DFT results

threefold oxygen vacancy next to the dopant in La-doped HfO2 at Δμ(O) = −2 eV / VASP (PBEsol, Makov-Payne) / depth of the first electron: 1.32 eV / relaxation energy of the first electron: 0.913 eV / correlation energy U: 0.837 eV / binding energy: 1.05 eV